{"compound": "AgCu2Al4", "space_group": "I4mm", "system": "Zn substituting for Cu (next to 8 Al and 4 Cu), 1 in 10", "method": "r2SCAN+rVV10", "substitution energy [eV]": 0.39}
{"compound": "Zn6W", "space_group": "Fm-3m", "system": "substitutional Cr impurity at the W site, 1 out of 4", "method": "DFT-r2SCAN", "remark": "doubtful", "substitution energy [eV]": -0.15}
{"compound": "Tl3SCl", "space_group": "C2/m", "system": "substitutional Pb impurity at the Tl site (next to 3 S), 1 out of 18", "method": "DFT-HSE06", "remark": "doubtful: it includes the strain energy of another functional's geometry", "substitution energy [eV]": 0.44}
{"compound": "Cu2InAlSe4", "space_group": "I-42m", "system": "Cd substituting for In, 1 in 4", "method": "PET-OMat-S (machine-learned potential)", "substitution energy [eV]": 0.03}
{"compound": "ordered In0.75Ga0.25Bi", "space_group": "P-43m", "system": "substitutional Si impurity at the Ga site, 1 out of 4", "method": "r2SCAN+SOC", "substitution energy [eV]": 1.11}
{"compound": "Ga2Ni4La2Ca", "space_group": "C2/m", "system": "substitutional Cu impurity at the Ni site (4-fold site), 1 out of 12", "method": "MACE-MPA-0 (machine-learned potential)", "substitution energy [eV]": 0.36}
{"compound": "NbHf3S8", "space_group": "P-3m1", "system": "substitutional Br impurity at the S site (site 3 of 4), 1 out of 24", "method": "rVV10", "substitution energy [eV]": 0.27}
{"compound": "Al2Mo3C", "space_group": "P4132", "system": "substitutional Fe impurity at the Mo site, 1 out of 12", "method": "DFT-PBEsol", "substitution energy [eV]": 0.26}
{"compound": "SnGaHf4N2", "space_group": "P-6m2", "system": "substitutional Zr impurity at the Hf site (site 2 of 2), 1 out of 16", "method": "DFT-r2SCAN", "substitution energy [eV]": -0.15}
{"compound": "L12 SnNi3", "space_group": "Pm-3m", "system": "substitutional Nb impurity at the Sn site, 1 out of 8", "method": "DFT-HSE06", "substitution energy [eV]": -0.49}
{"compound": "stannite ZnCu2GeTe4", "system": "substitutional Sn impurity at the Zn site, 1 out of 4", "method": "DFT-PBEsol", "remark": "doubtful", "substitution energy [eV]": 1.10}
{"compound": "hexagonal perovskite Ta4Ba5O15", "system": "substitutional Cd impurity at the Ta site (3-fold site), 1 out of 4", "method": "r2SCAN+rVV10", "substitution energy [eV]": 11.96}
{"compound": "double perovskite calcium orthotellurate", "system": "substitutional As impurity at the O site (site 2 of 3), 1 out of 24", "method": "DFT-HSE06", "substitution energy [eV]": 6.97}
{"compound": "Zr2Hf2CN", "space_group": "Cmmm", "system": "substitutional Se impurity at the N site, 1 out of 4", "method": "DFT-PBEsol", "substitution energy [eV]": 3.05}
{"compound": "ordered Sc0.25In0.5Al0.25N", "space_group": "P2/m", "system": "substitutional Zn impurity at the Al site, 1 out of 4", "method": "SevenNet-0 (machine-learned potential)", "substitution energy [eV]": 1.76}
{"compound": "ZrY3As4", "space_group": "Cmmm", "system": "substitutional Ge impurity at the As site (next to 4 Y and 2 Zr), 1 out of 16", "method": "r2SCAN-L", "remark": "doubtful: it includes the strain energy of another functional's geometry", "substitution energy [eV]": 1.20}
{"compound": "fergusonite yttrium niobate", "system": "substitutional In impurity at the Y site, 1 out of 4", "method": "DFT-r2SCAN", "substitution energy [eV]": 6.31}
{"compound": "HfTi9Ge6", "space_group": "P312", "system": "Al substituting for Ge, 1 in 12", "method": "SOGGA", "remark": "doubtful: it includes the strain energy of another functional's geometry", "substitution energy [eV]": 1.37}
{"compound": "pyrite platinum pernitride", "system": "substitutional Rh impurity at the Pt site, 1 out of 16", "method": "vdW-DF-cx", "remark": "doubtful: it includes the strain energy of another functional's geometry", "substitution energy [eV]": 0.05}
{"compound": "pinchite (Hg5O4Cl2)", "system": "substitutional S impurity at the O site, 1 out of 16", "method": "DFT-HSE06", "substitution energy [eV]": 0.12}
{"compound": "NiY2As2", "space_group": "P63/mmc", "system": "substitutional Sc impurity at the Y site, 1 out of 12", "method": "DFT-r2SCAN", "remark": "doubtful: it includes the strain energy of another functional's geometry", "substitution energy [eV]": 0.53}
{"compound": "InAl7As7Sb", "space_group": "Cm", "system": "Sn substituting for As (site 1 of 7), 1 in 21", "method": "PBEsol+D3(BJ)", "remark": "doubtful: it includes the strain energy of another functional's geometry", "substitution energy [eV]": 2.11}
{"compound": "AlIr7", "space_group": "Fm-3m", "system": "substitutional Zn impurity at the Al site, 1 out of 4", "method": "PET-MAD-S 1.6 (machine-learned potential)", "substitution energy [eV]": 1.38}
{"compound": "SnLa3O3", "space_group": "C2/m", "system": "substitutional Ga impurity at the Sn site, 1 out of 4", "method": "DFT-HSE06", "remark": "doubtful", "substitution energy [eV]": 0.70}
{"compound": "L12 Ir3V", "system": "substitutional Mn impurity at the Ir site, 1 out of 24", "method": "DFT-r2SCAN", "substitution energy [eV]": 0.28}
{"compound": "Ta4C2SbAs", "space_group": "P-6m2", "system": "substitutional Si impurity at the As site, 1 out of 4", "method": "r2SCAN+D3(BJ)-ATM+SOC", "substitution energy [eV]": 0.53}
{"compound": "LaSrAs2O8", "space_group": "I-4", "system": "substitutional Sn impurity at the As site (site 1 of 2), 1 out of 4", "method": "DFT-PBEsol", "substitution energy [eV]": 2.31}
{"compound": "K3AlO3", "space_group": "C2/m", "system": "Ge substituting for Al, 1 in 4", "method": "SevenNet-l3i5+D3(BJ) (machine-learned potential)", "substitution energy [eV]": 3.01}
{"compound": "GaRbFr2F6", "space_group": "Fm-3m", "system": "substitutional Ge impurity at the Ga site, 1 out of 4", "method": "DFT-PBEsol", "remark": "doubtful: the cell isn't fully relaxed", "substitution energy [eV]": 2.63}
{"compound": "KLaTi2O6", "space_group": "P4/mmm", "system": "Cl substituting for O (site 3 of 3), 1 in 24", "method": "DFT-PBEsol", "substitution energy [eV]": 3.08}
{"compound": "rock-salt ZrC", "space_group": "Fm-3m", "system": "Cd substituting for Zr, 1 in 16", "method": "BEEF-vdW", "remark": "doubtful: it includes the strain energy of another functional's geometry", "substitution energy [eV]": 6.63}
{"compound": "Co9MoTa2", "space_group": "P4/mmm", "system": "substitutional Fe impurity at the Co site (site 3 of 4), 1 out of 36", "method": "DFT-PBEsol", "substitution energy [eV]": 0.28}